DFT results

- rubidium magnesium trifluoride (RbMgF3) in P63/mmc, #194: DFT (r2SCAN) density 3.88 g/cm³, energy above competing phases 21 meV/atom, cohesive energy 4.54 eV/atom
- manganese tungsten oxide (MnWO4) in I41md, #109: PBE+U density 6.93 g/cm³; vs expt.: MnWO4 (monoclinic, P2/c): density 7.2 g/cm³ (298 K)
- AgGaSi2P4 in I-4, #82: DD-r2SCANH with spin-orbit coupling excess of the least direct gap over the band gap by DD-r2SCANH 0.00 eV
- MgB2O4 in C2: r2SCAN0 volume 7.6 Å³/atom